First-principles data

rev-vdW-DF2 gives the Nb(N(CH₃)₂)4 adsorbate on the Si-terminated NbSi₂(101̄2) slab a shortest bond from adsorbate Nb to surface Nb of 2.88 Å, a shortest bond from adsorbate Nb to surface Si of 2.90 Å, a shortest bond from adsorbate N to surface Si of 1.87 Å, a longest Nb-N bond length within the adsorbate of 2.37 Å and a longest C-N bond length within the adsorbate of 1.48 Å.